Relaxed structures from a DFT study of these cases:
- an O vacancy with added N near the interface of SiO2 on GaN(1-100)
- an O vacancy near the interface of SiO2 on GaN(1-100)

They can include metastable forms and reference structures, such as a clean host or a free molecule. Learned potentials proposed many of the starting structures, and made any amorphous part.

A periodic cell (Ga80H4N81O69Si35, charge +1), relaxed in r2SCAN:
269
Lattice="12.7344 0 0 0 10.3688 0 -0.7418 0.9081 25.2844" pbc="T T T"
N 10.896 4.706 0.414
Ga 10.907 2.734 0.596
N 4.575 4.839 0.622
Ga 10.934 7.94 0.649
Ga 1.395 8.046 0.599
N 1.463 10.035 0.599
Ga 1.406 2.797 0.685
N 7.715 4.611 0.692
N 1.397 4.75 0.667
Ga 7.74 8.017 0.69
N 10.852 9.894 0.654
Ga 4.595 2.883 0.802
Ga 4.553 8.058 0.794
N 4.624 10.014 0.83
Ga 7.734 2.701 0.95
N 7.7 9.984 0.908
Ga 12.522 0.242 1.495
Ga 9.339 5.365 1.538
Ga 12.483 5.428 1.465
N 12.514 2.192 1.578
Ga 6.172 5.427 1.644
Ga 2.971 5.483 1.586
N 9.344 7.314 1.626
N 12.552 7.38 1.586
Ga 9.348 0.214 1.727
Ga 2.986 0.283 1.69
N 2.983 2.235 1.687
N 9.408 2.158 1.733
N 2.923 7.424 1.669
N 6.161 7.37 1.683
Ga 6.149 0.267 1.838
N 6.113 2.207 1.839
N 12.505 4.791 3.349
Ga 12.512 2.829 3.415
N 2.973 4.815 3.433
N 9.349 4.778 3.416
Ga 12.533 8.013 3.419
N 12.529 9.977 3.38
Ga 9.374 2.826 3.524
Ga 2.968 2.86 3.502
N 6.156 4.806 3.493
Ga 2.943 8.03 3.495
Ga 6.161 8.003 3.517
Ga 9.352 7.975 3.461
N 9.353 9.933 3.534
N 2.967 9.987 3.504
Ga 6.151 2.857 3.609
N 6.151 9.952 3.617
Ga 1.352 5.436 4.33
Ga 10.944 5.425 4.339
Ga 10.965 0.229 4.383
Ga 1.353 0.257 4.37
N 1.358 2.212 4.388
N 10.964 2.186 4.422
Ga 4.549 5.449 4.391
Ga 7.773 5.427 4.383
N 1.357 7.387 4.413
N 4.541 7.394 4.424
N 7.765 7.372 4.422
N 10.958 7.375 4.391
Ga 7.771 0.233 4.456
Ga 4.541 0.254 4.457
N 4.537 2.209 4.467
N 7.777 2.192 4.459
Ga 1.363 2.847 6.219
Ga 10.942 2.837 6.242
N 1.361 4.803 6.19
N 4.562 4.807 6.238
N 7.768 4.792 6.232
N 10.932 4.793 6.2
Ga 1.369 8.029 6.242
Ga 10.953 8.017 6.228
N 1.369 9.985 6.222
N 10.952 9.972 6.236
Ga 7.769 2.839 6.277
Ga 4.553 2.854 6.276
Ga 4.549 8.028 6.258
Ga 7.763 8.018 6.252
N 4.546 9.979 6.283
N 7.761 9.97 6.289
Ga 2.95 5.446 7.12
Ga 6.173 5.438 7.136
Ga 12.51 5.437 7.132
Ga 2.948 0.258 7.159
N -0.211 2.201 7.173
N 2.949 2.211 7.164
N 6.16 2.206 7.18
N 9.359 2.202 7.203
Ga 9.357 5.428 7.158
N -0.201 7.391 7.204
N 2.953 7.399 7.2
N 6.151 7.39 7.168
N 9.366 7.381 7.165
Ga -0.205 10.617 7.161
Ga 6.151 10.619 7.163
Ga 9.365 10.614 7.165
Ga -0.224 2.846 8.991
Ga 9.345 2.846 9.036
Ga 2.958 2.86 8.977
Ga 6.167 2.852 8.999
N -0.235 4.801 8.979
N 2.952 4.815 8.963
N 6.183 4.803 8.98
N 9.353 4.795 9.016
Ga -0.193 8.035 9.044
Ga 2.957 8.05 9.038
Ga 6.155 8.035 8.995
Ga 9.37 8.023 8.989
N -0.199 9.985 9.012
N 2.956 9.995 9.004
N 6.144 9.985 9.002
N 9.355 9.981 9.007
Ga 4.572 5.47 9.825
N 1.379 2.198 9.907
N 4.555 2.203 9.904
Ga 7.765 5.415 9.947
Ga 1.352 5.485 9.859
N 7.763 7.369 9.873
Ga 1.384 10.604 9.941
Ga 4.55 10.615 9.906
Ga 7.741 10.638 9.884
Ga 10.945 10.623 9.922
N 7.738 2.225 9.976
N 10.939 2.213 9.97
Ga 10.931 5.419 9.963
N 4.553 7.417 9.962
N 10.953 7.376 9.961
N 1.398 7.428 10.059
N 4.601 4.868 11.624
Ga 4.601 2.929 11.671
Ga 1.327 2.957 11.654
N 1.312 4.904 11.666
Ga 7.781 8.043 11.654
N 4.533 9.955 11.749
N 7.72 9.99 11.69
N 10.956 9.963 11.745
Ga 7.718 2.844 11.834
Ga 10.939 2.854 11.806
N 7.78 4.785 11.828
N 10.907 4.799 11.833
Ga 4.604 7.986 11.82
Ga 10.947 8.011 11.777
N 1.401 9.93 11.793
Ga 1.371 7.968 11.976
N 2.951 2.622 12.648
Ga 2.982 5.413 12.567
N 6.259 7.35 12.632
Ga 9.327 10.595 12.609
N 6.066 2.146 12.748
N -0.142 2.15 12.654
N 9.336 2.156 12.669
Ga 6.144 5.389 12.68
N 9.321 7.433 12.67
Ga 2.978 10.379 12.745
Ga -0.21 10.553 12.722
Ga 6.152 10.557 12.689
Ga -0.221 5.372 12.78
Ga 9.34 5.449 12.832
N -0.253 7.329 12.912
N 3.104 7.343 13.091
H 9.362 2.423 13.656
N 2.893 3.985 13.713
O 5.846 4.403 14.196
O 6.06 9.555 14.215
O 9.155 9.794 14.207
H 2.945 10.615 14.245
Si 0.039 2.735 14.297
O -0.076 4.329 14.286
Si 6.374 7.987 14.279
Si 9.222 8.199 14.276
O -0.174 9.617 14.293
Si 2.89 2.51 14.422
Si 5.742 2.818 14.362
Si 12.163 8.08 14.523
O 9.467 5.039 14.605
O 1.438 2.095 14.946
Si 3.629 7.407 14.864
O 7.83 7.623 14.91
O 4.335 2.159 15
O 5.221 7.083 14.967
O 10.616 7.785 14.955
O 11.58 1.955 15.053
O 6.771 2.202 15.397
O 3.576 8.858 15.624
O 0.182 7.329 15.727
O 2.894 6.266 15.755
Si 9.349 4.738 16.185
Si 11.319 2.295 16.615
O 10.349 3.552 16.634
O 7.88 4.193 16.551
Si 7.268 2.743 16.84
O 8.212 1.509 17.197
O 9.626 5.918 17.243
Si 3.874 9.107 17.241
O 0 2.704 17.263
O 10.736 1.025 17.413
Si 2.803 6.307 17.413
Si 0.121 7.528 17.355
O 0.426 9.108 17.526
O 2.794 10.256 17.617
O 1.267 6.499 17.866
O 3.632 7.623 17.863
O 5.274 9.562 17.943
O 6.221 2.984 18.029
O 3.439 5.002 18.109
Si 9.336 1.087 18.234
O 11.525 7.253 18.201
Si 1.437 9.942 18.455
Si 10.141 6.538 18.641
Si 0.422 2.462 18.807
O 9.009 10.032 18.834
O 0.792 0.913 19.032
O 1.66 3.398 19.087
O 8.974 7.519 19.159
O 9.414 2.256 19.35
Si 3.104 3.984 19.345
Si 5.746 2.542 19.507
O 4.154 2.774 19.453
Si 5.629 9.824 19.543
O 1.847 8.942 19.631
O 6.083 0.991 19.741
O 11.963 2.907 19.774
O 10.45 5.579 19.931
Si 8.544 8.893 19.863
O 6.92 8.944 20.02
Si 10.601 2.384 20.45
O 4.295 9.595 20.457
O 6.435 3.375 20.722
O 3.081 4.708 20.775
Si 2.924 8.777 20.811
O 3.376 7.253 20.907
O 10.879 0.89 20.961
O 8.176 5.313 21.148
O 5.476 5.761 21.194
O 9.395 9.093 21.244
Si 9.778 5.071 21.329
O 10.114 3.492 21.509
Si 6.706 4.753 21.529
Si 3.885 5.878 21.513
O 12.05 8.977 21.779
Si 10.701 9.896 21.81
O 2.056 9.163 22.107
O 10.36 5.772 22.703
Si 0.584 9.293 22.779
O 3.483 5.789 23.091
O 0.318 10.881 23.104
O 6.71 4.661 23.155
O 10.536 10.422 23.324
O 2.633 0.888 23.846
O 8.216 11.047 23.828
O 8.273 6.598 23.936
O 5.432 11.076 23.89
Si 9.88 6.468 24.097
O 5.633 6.807 24.11
O 0.567 8.434 24.145
Si 6.903 5.841 24.238
Si 9.749 1.039 24.292
Si 1.097 1.291 24.256
O 10.096 2.603 24.369
O 0.791 2.855 24.366
Si 4.041 6.62 24.352
O 10.441 7.93 24.368
Si 6.865 1.173 24.549
Si 4.033 1.304 24.502
O 4.078 2.9 24.544
O 3.483 8.103 24.508
H 7.044 8.722 24.468
O 6.957 2.746 24.672
H 0.686 5.994 24.984

A periodic cell (Ga80H4N81O69Si35, charge +1), relaxed in r2SCAN:
269
Lattice="12.7344 0 0 0 10.3688 0 -0.7418 0.9081 25.2844" pbc="T T T"
N 10.903 4.707 0.417
Ga 10.912 2.735 0.599
N 4.583 4.84 0.641
Ga 10.941 7.939 0.646
Ga 1.402 8.049 0.599
N 1.47 10.041 0.601
Ga 1.412 2.8 0.695
N 7.722 4.616 0.71
N 1.405 4.752 0.676
Ga 7.747 8.017 0.696
N 10.859 9.894 0.651
Ga 4.602 2.884 0.809
Ga 4.558 8.06 0.802
N 4.631 10.014 0.832
Ga 7.74 2.701 0.948
N 7.707 9.984 0.908
Ga 12.527 0.241 1.496
Ga 9.347 5.366 1.55
Ga 12.489 5.428 1.47
N 12.518 2.191 1.58
Ga 2.976 5.484 1.599
N 9.352 7.313 1.63
N 12.558 7.38 1.586
Ga 9.354 0.213 1.726
Ga 2.994 0.282 1.693
N 2.991 2.234 1.691
N 9.412 2.158 1.733
Ga 6.178 5.428 1.662
N 2.926 7.425 1.675
N 6.167 7.37 1.69
Ga 6.157 0.266 1.84
N 6.122 2.206 1.841
Ga 12.514 2.825 3.417
N 2.978 4.811 3.444
N 9.348 4.775 3.429
N 12.508 4.788 3.355
Ga 12.537 8.008 3.421
N 12.532 9.972 3.379
Ga 9.374 2.823 3.525
Ga 2.974 2.855 3.506
N 6.159 4.801 3.506
Ga 2.946 8.026 3.502
Ga 6.164 8 3.524
Ga 9.354 7.971 3.466
N 9.354 9.928 3.532
N 2.971 9.982 3.505
Ga 6.155 2.852 3.612
N 6.154 9.948 3.616
Ga 1.357 5.429 4.339
Ga 10.947 5.421 4.344
Ga 10.966 0.223 4.379
Ga 1.356 0.25 4.369
N 1.361 2.206 4.385
N 10.964 2.179 4.417
Ga 4.554 5.443 4.405
Ga 7.771 5.422 4.403
N 1.36 7.38 4.417
N 4.545 7.388 4.431
N 7.767 7.365 4.431
N 10.962 7.369 4.392
Ga 4.545 0.247 4.457
Ga 7.774 0.228 4.456
N 4.543 2.201 4.466
N 7.779 2.188 4.462
Ga 1.365 2.836 6.216
Ga 10.936 2.829 6.235
N 1.367 4.792 6.201
N 4.567 4.794 6.25
N 10.93 4.785 6.203
Ga 1.373 8.017 6.247
Ga 10.953 8.009 6.229
N 1.369 9.973 6.218
N 10.948 9.962 6.229
Ga 4.558 2.841 6.276
Ga 7.764 2.832 6.28
N 7.756 4.786 6.259
Ga 4.551 8.017 6.266
Ga 7.757 8.008 6.262
N 4.55 9.967 6.279
N 7.758 9.96 6.284
Ga 2.962 5.432 7.134
Ga 12.511 5.428 7.13
Ga -0.207 10.604 7.149
N 2.954 2.193 7.15
N 6.161 2.197 7.188
N 9.355 2.192 7.198
N 12.517 2.189 7.154
Ga 6.158 5.426 7.179
Ga 9.356 5.421 7.162
N -0.201 7.378 7.205
N 2.955 7.383 7.207
N 6.147 7.375 7.185
N 9.366 7.371 7.167
Ga 2.951 10.608 7.155
Ga 6.152 10.607 7.165
Ga 9.36 10.604 7.157
Ga -0.233 2.835 8.965
Ga 2.966 2.833 8.961
Ga 6.16 2.842 9.012
Ga 9.331 2.833 9.028
N -0.233 4.791 8.98
N 2.968 4.789 8.976
N 6.152 4.796 9.046
N 9.351 4.784 9.023
Ga -0.189 8.018 9.046
Ga 6.139 8.012 9.016
Ga 9.363 8.016 8.988
N -0.211 9.965 8.993
N 2.963 9.968 8.993
N 6.144 9.963 8.994
N 9.345 9.972 8.998
Ga 2.964 8.024 9.051
N 1.363 2.165 9.838
Ga 1.372 5.469 9.841
N 4.559 2.191 9.899
N 10.929 2.204 9.949
Ga 4.536 5.43 9.94
N 7.763 7.363 9.879
Ga 1.381 10.573 9.916
Ga 4.554 10.594 9.908
Ga 7.731 10.625 9.884
Ga 10.936 10.611 9.896
N 7.733 2.214 9.982
Ga 7.767 5.413 9.956
Ga 10.931 5.41 9.951
N 4.544 7.378 10.002
N 10.95 7.359 9.96
N 1.397 7.405 10.068
Ga 1.372 2.867 11.585
N 1.345 4.832 11.626
Ga 4.537 2.837 11.7
Ga 7.767 8.044 11.657
N 4.544 9.952 11.726
N 7.711 9.991 11.691
N 10.931 9.956 11.717
Ga 7.699 2.843 11.838
Ga 10.914 2.836 11.776
N 4.504 4.797 11.807
N 7.791 4.786 11.825
Ga 10.936 8.011 11.766
N 1.393 9.928 11.756
N 10.924 4.785 11.863
Ga 4.573 8.014 11.853
Ga 1.422 8.011 11.99
N 2.917 2.2 12.519
N -0.173 2.141 12.595
Ga -0.174 5.415 12.639
N 6.248 7.346 12.628
Ga -0.21 10.518 12.647
Ga 9.313 10.588 12.601
N 9.326 2.153 12.665
Ga 2.868 5.387 12.729
Ga 6.154 5.399 12.689
N 9.318 7.43 12.67
Ga 2.975 10.582 12.701
Ga 6.127 10.556 12.691
N 6.065 2.162 12.785
Ga 9.338 5.454 12.853
N -0.24 7.337 12.907
N 3.081 7.355 13.116
H 9.369 2.425 13.649
Si 0.122 2.627 14.213
Si 2.743 2.767 14.159
O 0.571 4.289 14.16
N 2.125 4.384 14.237
O 6.084 9.551 14.215
O 9.159 9.792 14.205
H 3.014 10.3 14.19
O 6.182 4.453 14.25
Si 6.367 7.98 14.277
Si 9.215 8.196 14.277
O -0.261 9.657 14.262
Si 5.762 2.919 14.371
Si 12.146 8.107 14.513
O 9.631 5.087 14.626
O 1.475 1.945 14.778
O 4.187 2.777 14.803
Si 3.614 7.486 14.893
O 7.826 7.607 14.904
O 11.539 2.3 15.025
O 5.196 7.09 14.954
O 10.61 7.78 14.961
O 6.443 2.085 15.544
O 0.199 7.413 15.728
O 3.629 8.916 15.681
O 2.864 6.411 15.829
Si 9.468 4.716 16.192
O 8.298 3.624 16.296
Si 11.417 2.516 16.645
O 10.805 3.986 16.776
Si 7.27 2.539 16.85
O 10.589 1.272 17.22
O 7.975 1.173 17.304
O 0.168 2.531 17.251
O 9.222 5.851 17.315
Si 3.823 9.154 17.294
Si 0.024 7.526 17.358
Si 2.744 6.392 17.464
O 2.669 10.241 17.643
O 0.253 9.096 17.687
O 1.194 6.548 17.902
O 11.355 7.105 17.997
O 3.591 7.684 17.954
O 5.217 9.654 17.964
O 6.453 3.146 18.096
O 3.346 5.061 18.131
Si 9.304 1.04 18.18
Si 1.358 9.902 18.54
Si 9.991 6.48 18.607
Si 0.452 2.409 18.848
O 9.308 9.954 18.809
O 0.754 0.868 19.186
O 1.666 3.351 19.205
O 8.914 7.503 19.211
O 9.342 2.206 19.308
O 4.22 2.869 19.324
Si 3.099 4.015 19.349
Si 5.802 2.64 19.496
Si 5.632 9.908 19.542
O 11.88 2.909 19.633
O 6.062 1.079 19.728
O 1.848 8.906 19.682
Si 8.605 8.934 19.849
O 10.405 5.564 19.9
O 6.987 9.094 19.954
Si 10.554 2.383 20.386
O 4.325 9.61 20.483
O 6.414 3.414 20.78
O 3.13 4.703 20.798
Si 2.951 8.792 20.844
O 10.886 0.924 20.953
O 3.382 7.265 20.959
O 8.17 5.34 21.178
O 5.495 5.815 21.232
Si 9.767 5.074 21.321
O 9.411 9.123 21.257
O 10.089 3.488 21.457
Si 3.902 5.888 21.544
Si 6.705 4.79 21.572
O 12.075 9.012 21.765
Si 10.723 9.928 21.804
O 2.087 9.205 22.134
O 10.362 5.759 22.7
Si 0.602 9.32 22.78
O 3.497 5.775 23.12
O 0.328 10.905 23.105
O 6.705 4.678 23.192
O 10.557 10.439 23.322
O 8.226 11.044 23.827
O 2.64 0.905 23.853
O 8.282 6.606 23.947
O 5.44 11.076 23.891
Si 9.889 6.466 24.096
O 5.638 6.827 24.139
O 0.569 8.453 24.141
Si 9.757 1.045 24.291
Si 1.106 1.306 24.263
Si 6.909 5.862 24.265
O 10.099 2.611 24.368
O 0.799 2.87 24.372
Si 4.047 6.621 24.374
O 10.455 7.927 24.364
Si 6.874 1.171 24.548
Si 4.044 1.31 24.506
O 3.477 8.101 24.52
H 7.057 8.728 24.474
O 4.096 2.905 24.551
O 6.973 2.743 24.671
H 0.697 5.993 24.993

A periodic cell (Ga80H4N81O69Si35, charge +1), relaxed in r2SCAN:
269
Lattice="12.7344 0 0 0 10.3688 0 -0.7418 0.9081 25.2844" pbc="T T T"
N 10.897 4.689 0.422
Ga 10.908 2.718 0.596
N 4.575 4.818 0.621
Ga 10.937 7.926 0.641
Ga 1.395 8.042 0.584
N 1.459 10.034 0.598
Ga 1.407 2.792 0.696
N 7.714 4.605 0.7
N 1.399 4.744 0.675
Ga 7.74 8 0.692
N 10.85 9.881 0.654
Ga 4.595 2.867 0.806
Ga 4.549 8.033 0.77
N 4.619 9.994 0.824
N 7.697 9.965 0.91
Ga 7.732 2.692 0.956
Ga 12.52 0.235 1.498
Ga 9.341 5.357 1.547
Ga 12.485 5.422 1.472
N 12.514 2.186 1.584
Ga 6.168 5.417 1.648
Ga 2.974 5.476 1.59
N 9.348 7.304 1.625
N 12.556 7.376 1.582
Ga 9.345 0.205 1.725
Ga 2.985 0.273 1.689
N 2.984 2.225 1.695
N 9.407 2.15 1.735
N 2.922 7.418 1.661
N 6.154 7.359 1.679
Ga 6.145 0.254 1.835
N 6.111 2.195 1.845
Ga 12.517 2.83 3.42
N 2.98 4.816 3.441
N 9.355 4.779 3.43
N 12.514 4.793 3.36
Ga 12.54 8.013 3.418
N 12.535 9.977 3.382
Ga 9.379 2.827 3.525
Ga 2.974 2.86 3.508
N 6.157 4.804 3.5
Ga 2.949 8.028 3.491
Ga 6.161 8.001 3.514
Ga 9.358 7.974 3.46
N 9.357 9.933 3.533
N 2.972 9.986 3.505
Ga 6.153 2.855 3.612
N 6.153 9.95 3.617
Ga 1.363 5.44 4.345
Ga 10.97 0.234 4.379
Ga 1.36 0.261 4.371
N 1.364 2.218 4.394
N 10.969 2.192 4.424
Ga 7.773 5.431 4.394
Ga 10.955 5.43 4.351
Ga 4.555 5.452 4.407
N 1.365 7.391 4.417
N 4.545 7.397 4.429
N 7.769 7.375 4.421
N 10.965 7.38 4.392
Ga 7.776 0.238 4.45
Ga 4.545 0.257 4.458
N 4.542 2.212 4.476
N 7.781 2.198 4.461
Ga 1.375 2.859 6.226
Ga 10.951 2.854 6.242
N 1.382 4.815 6.214
N 10.953 4.81 6.219
Ga 1.382 8.038 6.247
Ga 10.964 8.03 6.229
N 1.38 9.996 6.225
N 10.961 9.985 6.232
Ga 4.564 2.865 6.283
Ga 7.777 2.855 6.277
N 4.571 4.818 6.26
N 7.769 4.809 6.252
Ga 4.559 8.037 6.264
Ga 7.77 8.03 6.251
N 4.557 9.989 6.286
N 7.771 9.983 6.282
Ga -0.197 0.267 7.152
Ga 2.96 0.268 7.163
Ga 6.167 0.268 7.155
Ga 9.374 0.266 7.156
N -0.203 2.222 7.173
N 2.962 2.223 7.172
N 6.173 2.226 7.187
N 9.367 2.222 7.2
Ga -0.199 5.456 7.16
Ga 2.968 5.46 7.158
Ga 6.173 5.454 7.172
Ga 9.368 5.451 7.16
N -0.19 7.407 7.208
N 2.964 7.413 7.213
N 6.163 7.404 7.173
N 9.375 7.403 7.166
Ga -0.213 2.885 8.987
Ga 2.978 2.88 8.982
Ga 6.187 2.887 9.006
Ga 9.355 2.879 9.029
N -0.192 4.839 9.028
N 2.98 4.833 9.014
N 6.18 4.836 9.038
N 9.37 4.828 9.016
Ga -0.172 8.05 9.049
Ga 6.168 8.047 8.999
Ga 9.381 8.059 8.989
N -0.194 10.004 8.999
N 2.974 10.01 9.016
N 6.171 10.002 8.988
N 9.368 10.015 8.999
Ga 2.975 8.055 9.057
N 1.381 2.23 9.885
N 4.585 2.239 9.902
Ga 1.404 5.497 9.946
Ga 4.572 5.474 9.941
N 7.78 7.41 9.884
Ga 1.377 10.639 9.908
Ga 4.593 10.651 9.876
Ga 7.758 10.674 9.878
Ga 10.956 10.662 9.906
N 7.756 2.262 9.981
N 10.949 2.253 9.96
Ga 7.791 5.459 9.958
Ga 10.944 5.467 9.961
N 4.58 7.425 9.975
N 10.964 7.419 9.961
N 1.407 7.442 10.075
Ga 1.374 2.936 11.651
Ga 4.591 2.911 11.698
Ga 7.788 8.086 11.668
N 4.61 10 11.725
N 7.743 10.038 11.683
N 10.966 10.022 11.729
Ga 7.736 2.911 11.835
Ga 10.947 2.923 11.784
N 4.567 4.849 11.798
N 7.818 4.85 11.832
N 1.405 4.877 11.794
N 10.929 4.867 11.827
Ga 4.613 8.046 11.817
Ga 10.963 8.07 11.774
N 1.373 9.985 11.778
Ga 1.43 8.042 11.984
Ga 3.001 10.611 12.448
N 2.957 2.213 12.484
N -0.149 2.236 12.647
Ga 9.344 10.661 12.588
N 9.355 2.221 12.664
Ga 6.197 5.453 12.723
N 6.265 7.413 12.665
N 9.339 7.494 12.677
Ga -0.22 10.638 12.705
Ga 6.197 10.627 12.693
N 6.104 2.216 12.777
Ga -0.21 5.471 12.759
Ga 2.974 5.451 12.796
Ga 9.375 5.51 12.867
N -0.228 7.42 12.909
N 3.099 7.497 12.944
H 9.382 2.481 13.654
Si 2.925 2.088 14.197
O 6.084 9.655 14.223
O 9.175 9.882 14.194
H 3.035 0.515 14.302
Si 0.045 2.9 14.255
O -0.066 4.486 14.277
O 6.225 4.476 14.269
Si 6.389 8.085 14.315
Si 9.237 8.285 14.272
O -0.176 9.733 14.285
Si 5.803 2.945 14.38
Si 12.172 8.193 14.511
O 9.626 5.137 14.646
N 3.467 5.443 14.675
Si 3.649 7.253 14.719
O 1.523 2.463 14.821
O 4.227 2.731 14.792
O 7.858 7.721 14.921
O 10.632 7.883 14.951
O 11.667 2.103 15.092
O 5.27 7.223 15.062
O 6.459 2.068 15.536
O 3.419 8.713 15.521
O 2.423 6.254 15.592
O 0.174 7.515 15.759
O 8.416 3.469 16.186
Si 9.527 4.627 16.175
Si 11.478 2.404 16.676
O 10.876 3.897 16.745
Si 7.327 2.496 16.822
Si 3.689 8.932 17.137
O 7.976 1.113 17.308
O 10.609 1.187 17.26
Si 2.516 6.174 17.311
O 0.2 2.405 17.372
O 9.153 5.663 17.364
Si -0.11 7.48 17.365
O 2.542 10.02 17.527
O 3.475 7.408 17.702
O 1.022 6.416 17.849
O 3.103 4.804 17.874
O 11.204 7.042 17.924
O 0.111 8.994 17.872
O 5.062 9.431 17.879
O 6.541 3.192 18.051
Si 9.305 0.98 18.188
Si 9.891 6.399 18.609
Si 1.34 9.737 18.587
O 9.281 9.897 18.828
Si 0.487 2.253 18.96
O 8.805 7.435 19.186
O 0.823 0.71 19.295
O 9.348 2.174 19.294
Si 3.05 4.016 19.304
O 5.986 1.059 19.441
Si 5.875 2.654 19.436
O 1.732 3.138 19.377
O 4.327 3.068 19.415
Si 5.548 9.881 19.401
O 1.958 8.692 19.636
O 11.921 2.782 19.736
Si 8.527 8.877 19.828
O 10.387 5.549 19.918
O 6.906 9.092 19.876
Si 10.53 2.324 20.408
O 4.265 9.758 20.411
O 2.977 5.02 20.559
O 6.576 3.254 20.777
Si 2.997 8.828 20.862
O 10.777 0.853 20.978
O 8.168 5.306 21.19
O 5.469 5.583 21.163
O 3.696 7.438 21.182
Si 9.762 5.037 21.335
O 9.331 9.034 21.254
O 10.072 3.449 21.461
Si 3.92 5.903 21.511
Si 6.736 4.663 21.566
O 12.023 8.982 21.765
Si 10.638 9.851 21.812
O 2.022 9.263 22.061
O 10.364 5.718 22.713
Si 0.556 9.332 22.758
O 3.494 5.692 23.079
O 0.279 10.913 23.106
O 6.72 4.622 23.188
O 10.507 10.369 23.335
O 2.618 0.884 23.846
O 8.206 11.037 23.826
O 8.278 6.578 23.938
O 5.423 11.06 23.889
Si 9.885 6.437 24.1
O 5.625 6.773 24.088
O 0.572 8.462 24.118
Si 6.906 5.826 24.246
Si 9.742 1.019 24.291
Si 1.085 1.298 24.258
Si 4.033 6.569 24.332
O 10.099 2.583 24.366
O 0.796 2.864 24.373
O 10.455 7.896 24.367
Si 4.024 1.29 24.5
O 4.075 2.885 24.547
O 3.466 8.051 24.492
H 7.034 8.697 24.47
Si 6.855 1.155 24.552
O 6.948 2.725 24.687
H 0.688 5.981 24.989
